DFT results

## Li3PTeSe3 (Cm)
hybrid DFT (HSE06) results
average distance from the Te site to its first coordination shell: 2.449 angstrom

## rubidium potassium telluride RbKTe5 (Cm)
DFT (PBEsol) results
average distance from the Te site to its first coordination shell: 2.967 angstrom